r2SCAN+U run on MnCaGeO4 (Pnma) finished: vibrational Helmholtz energy A_vib at 50 K = 64 meV/atom, vibrational Helmholtz energy A_vib at 100 K = 63 meV/atom, vibrational Helmholtz energy A_vib at 200 K = 54 meV/atom, vibrational Helmholtz energy A_vib at 298 K = 37 meV/atom, vibrational Helmholtz energy A_vib at 600 K = -52 meV/atom, vibrational Helmholtz energy A_vib at 1000 K = -225 meV/atom
r2SCAN+U run on ScNiF5 (C2/c) finished: vibrational Helmholtz energy A_vib at 50 K = 53 meV/atom, vibrational Helmholtz energy A_vib at 100 K = 51 meV/atom, vibrational Helmholtz energy A_vib at 200 K = 40 meV/atom, vibrational Helmholtz energy A_vib at 298 K = 20 meV/atom, vibrational Helmholtz energy A_vib at 600 K = -79 meV/atom, vibrational Helmholtz energy A_vib at 1000 K = -269 meV/atom
DFT (r2SCAN) run on WTiZnBa3O9 (P6_3mc) finished: vibrational Helmholtz energy A_vib at 50 K = 56 meV/atom, vibrational Helmholtz energy A_vib at 100 K = 54 meV/atom, vibrational Helmholtz energy A_vib at 200 K = 41 meV/atom, vibrational Helmholtz energy A_vib at 298 K = 20 meV/atom, vibrational Helmholtz energy A_vib at 600 K = -84 meV/atom, vibrational Helmholtz energy A_vib at 1000 K = -277 meV/atom
DFT (r2SCAN) run on CaTiO3 (P21/c) finished: vibrational Helmholtz energy A_vib at 50 K = 69 meV/atom, vibrational Helmholtz energy A_vib at 100 K = 67 meV/atom, vibrational Helmholtz energy A_vib at 200 K = 59 meV/atom, vibrational Helmholtz energy A_vib at 298 K = 44 meV/atom, vibrational Helmholtz energy A_vib at 600 K = -38 meV/atom, vibrational Helmholtz energy A_vib at 1000 K = -203 meV/atom
DFT (r2SCAN) run on Mo5B2P (I4/mcm) finished: vibrational Helmholtz energy A_vib at 50 K = 53 meV/atom, vibrational Helmholtz energy A_vib at 100 K = 51 meV/atom, vibrational Helmholtz energy A_vib at 200 K = 40 meV/atom, vibrational Helmholtz energy A_vib at 298 K = 20 meV/atom, vibrational Helmholtz energy A_vib at 600 K = -81 meV/atom, vibrational Helmholtz energy A_vib at 1000 K = -271 meV/atom
DFT (r2SCAN) run on Cu2Ba4O7 (P2_1/c) finished: vibrational Helmholtz energy A_vib at 50 K = 48 meV/atom, vibrational Helmholtz energy A_vib at 100 K = 45 meV/atom, vibrational Helmholtz energy A_vib at 200 K = 31 meV/atom, vibrational Helmholtz energy A_vib at 298 K = 8 meV/atom, vibrational Helmholtz energy A_vib at 600 K = -102 meV/atom, vibrational Helmholtz energy A_vib at 1000 K = -306 meV/atom
r2SCAN+rVV10 run on PtGeSeS2 (C2/m) finished: vibrational Helmholtz energy A_vib at 50 K = 39 meV/atom, vibrational Helmholtz energy A_vib at 100 K = 35 meV/atom, vibrational Helmholtz energy A_vib at 200 K = 18 meV/atom, vibrational Helmholtz energy A_vib at 298 K = -9 meV/atom, vibrational Helmholtz energy A_vib at 600 K = -134 meV/atom, vibrational Helmholtz energy A_vib at 1000 K = -357 meV/atom
DFT (r2SCAN) run on FeAs4 (C2/m) finished: vibrational Helmholtz energy A_vib at 50 K = 38 meV/atom, vibrational Helmholtz energy A_vib at 100 K = 36 meV/atom, vibrational Helmholtz energy A_vib at 200 K = 22 meV/atom, vibrational Helmholtz energy A_vib at 298 K = -2 meV/atom, vibrational Helmholtz energy A_vib at 600 K = -118 meV/atom, vibrational Helmholtz energy A_vib at 1000 K = -330 meV/atom
r2SCAN+U run on Cr4CoMgO8 (F-43m) finished: vibrational Helmholtz energy A_vib at 50 K = 77 meV/atom, vibrational Helmholtz energy A_vib at 100 K = 76 meV/atom, vibrational Helmholtz energy A_vib at 200 K = 71 meV/atom, vibrational Helmholtz energy A_vib at 298 K = 60 meV/atom, vibrational Helmholtz energy A_vib at 600 K = -9 meV/atom, vibrational Helmholtz energy A_vib at 1000 K = -155 meV/atom
r2SCAN+rVV10 run on GaCs3Se3 (P2_1/c) finished: vibrational Helmholtz energy A_vib at 50 K = 16 meV/atom, vibrational Helmholtz energy A_vib at 100 K = 6 meV/atom, vibrational Helmholtz energy A_vib at 200 K = -28 meV/atom, vibrational Helmholtz energy A_vib at 298 K = -73 meV/atom, vibrational Helmholtz energy A_vib at 600 K = -258 meV/atom, vibrational Helmholtz energy A_vib at 1000 K = -562 meV/atom
DFT (r2SCAN) run on Ag6PdF12 (R-3) finished: vibrational Helmholtz energy A_vib at 50 K = 35 meV/atom, vibrational Helmholtz energy A_vib at 100 K = 30 meV/atom, vibrational Helmholtz energy A_vib at 200 K = 10 meV/atom, vibrational Helmholtz energy A_vib at 298 K = -21 meV/atom, vibrational Helmholtz energy A_vib at 600 K = -156 meV/atom, vibrational Helmholtz energy A_vib at 1000 K = -394 meV/atom
DFT (r2SCAN) run on Co3Fe5 (Im-3m) finished: vibrational Helmholtz energy A_vib at 50 K = 44 meV/atom, vibrational Helmholtz energy A_vib at 100 K = 43 meV/atom, vibrational Helmholtz energy A_vib at 200 K = 32 meV/atom, vibrational Helmholtz energy A_vib at 298 K = 12 meV/atom, vibrational Helmholtz energy A_vib at 600 K = -91 meV/atom, vibrational Helmholtz energy A_vib at 1000 K = -286 meV/atom